DFT results

According to GGA-PBEsol, the (11-20) facet of LiAlS2 (space group R3m) (11.3 Å film) has a surface energy of 0.35 J/m^2.
At the EAM (force field) level, the (11-20) facet of Ru (5.4 Å film) shows a surface energy of 3.16 J/m^2.
According to GGA-PBEsol, the (111) facet of vacancy-ordered double perovskite Cs2SnBr6 (space group Fm-3m) (12.5 Å film) has a surface energy of 0.06 J/m^2.
At the rVV10 level, the (001) surface of rock-salt HfC (space group Fm-3m) (7.0 Å film) (remark: doubtful: it includes the strain energy of another functional's geometry) shows a surface energy of 1.99 J/m^2. Experiment gives HfC (phase not stated) a mean surface energy of 1.825 J/m² (1773 K, multiphase equilibrium).
At the MACE-MPA-0 (machine-learned potential) level, the (001) surface of anatase-type ZrO2 (space group I41/amd) (5.4 Å film) shows a surface energy of 1.08 J/m^2. Experimentally, ZrO2 (amorphous) has a mean surface energy of 0.5 J/m² (surface in air, drop solution calorimetry).
At the GGA-PBE level, the (100) facet of Pb4S2SeTe (space group C2/m) (21.1 Å film) (remark: doubtful: it includes the strain energy of another functional's geometry) shows a surface energy of 0.36 J/m^2.
At the PBE+D4 level, the (11-20) facet of Ag2F (space group P-3m1) (4.3 Å film) shows a surface energy of 0.99 J/m^2.
At the GGA-PBEsol level, the (11-20) facet of Ba2SrSi6 (space group P-3m1) (4.0 Å film) shows a surface energy of 0.75 J/m^2.
At the SevenNet-0 (machine-learned potential) level, the (10-10) facet of C14 CaMg2 (16.1 Å film) shows a surface energy of 0.40 J/m^2.
According to PET-OMAD-S (machine-learned potential), the (10-10) facet of Hf2CN (space group R-3m) (3.7 Å film) has a surface energy of 3.04 J/m^2.
At the PW91 level, the (100) facet of orthorhombic RuB2 (7.1 Å film) (remark: doubtful: it includes the strain energy of another functional's geometry) shows a surface energy of 2.57 J/m^2.
At the GGA-PBE level, the (111) surface of L12 ZrIr3 (space group Pm-3m) (11.5 Å film) shows a surface energy of 2.38 J/m^2.
At the GGA-PBE level, the (001) surface of Rb5H4Cl (space group I4/mmm) (9.3 Å film) shows a surface energy of 0.10 J/m^2.
According to r2SCAN meta-GGA, the (11-20) facet of wurtzite CdS (12.6 Å film) has a surface energy of 0.43 J/m^2.
At the GGA-PBEsol level, the (11-20) facet of CuPt-ordered InAlP2 (space group R3m) (8.0 Å film) shows a surface energy of 0.78 J/m^2.
According to PET-OMAD-S (machine-learned potential), the (11-20) facet of SrCdZnAs2 (space group P3m1) (4.3 Å film) has a surface energy of 0.59 J/m^2.